Computed values

At the r2SCAN level, CoNi₄Pd [P2/m] shows a density of states within about 0.4 eV of the Fermi level of 1.075 states/eV per atom, a spin polarisation near the Fermi level of -74.78 %, a highest zone-centre vibration of the computed cell of 286.8 cm⁻¹, a largest spin moment on one atom of 2.114 μB and an energy of mixing from CoNi2 and PdNi2 in the I4/mmm structure of 30.70 meV/atom.

At the optB88-vdW level, AgAuK₂Te₂ [P6̄m2] shows an energy of formation of -0.69 eV per atom.

At the r2SCAN+rVV10 level, Co₂CuNb₃ [P3̄m1] (uniaxially strained by +2% along [112̄0], zero transverse strain) shows a calculated band gap of 0.00 eV.

At the HSE06 level, Ti6O [P-31m] shows a lowest optical phonon at the zone centre (negative if imaginary) of 174.8 cm⁻¹.

At the PBEsol level, LaAu2Ga2 [I4/mmm] shows a volume of 20.3 Å³ per atom.

At the r2SCAN+rVV10 level, BaBiNiO₆ [P312] shows an energy of formation of -1.32 eV per atom.

At the HSE06 level, Cu₃Ni₂Zr [P6/mmm] shows a lowest optical phonon at the zone centre (negative if imaginary) of 16.62 cm⁻¹.

According to PET-OMat-S (machine-learned potential), MgPt2Al [I4/mmm] has an energy of formation of -0.93 eV per atom.